First-principles data

Q: What does harmonic transition-state theory on optB88-vdW//rev-vdW-DF2 give for Mo(CH2CHCHCH2)2* → Mo(CH2CHCHCH2)* + CH2CHCHCH2* on Mo(110) (remark: the same calculation in rev-vdW-DF2 missed its lab check on barriers; the barrier may be too low, as DFT didn't follow the whole path; the barrier may be far too high, as the path may not begin at the reactant's lowest pose)?
A: The log10 of the forward rate constant in s⁻¹ (200 °C) is 1.7, the log10 of the forward rate constant in s⁻¹ (300 °C) is 3.7, the log10 of the forward rate constant in s⁻¹ (400 °C) is 5.1 and the log10 of the backward rate constant in s⁻¹ (300 °C, per site at unit coverages) is 3.2.

Q: What does harmonic transition-state theory on RPBE//rev-vdW-DF2 give for cyclo[C(CH(CH3)2)CH2CH2C(CH3)CHCH](ads) → cyclo[C(CH(CH3)2)CHCH2C(CH3)CHCH](ads) + H(ads) on Ru(10-15)?
A: The log10 of the forward rate constant in s⁻¹ (200 °C) is 10.5, the log10 of the forward rate constant in s⁻¹ (300 °C) is 10.9, the log10 of the forward rate constant in s⁻¹ (400 °C) is 11.2, the log10 of the backward rate constant in s⁻¹ (300 °C, per site at unit coverages) is 5.9 and the log10 of the reaction probability per collision from the gas (300 °C) is 0.0.